[HSE06, with the vacuum from r2SCAN+rVV10] AgNbO(SeO3)2 (Cmcm), (100) surface: HSE06 electron affinity of the most stable surface = 2.87 eV
[HSE06, with the vacuum from r2SCAN+rVV10] (001)-oriented Mo3Nb6O38Se6 surface (C2): HSE06 electron affinity of the most stable surface = 5.92 eV